First-principles data

[r2SCAN+rVV10 with HSE06 band edges] film of Sc3InN(110) (Pm-3m) on As2Se3(010) (P21/c) (remark: this method failed a lab check: a barrier's change between two metals on one substrate): ΦBn = 1.64 eV, ΦBp = 0.324 eV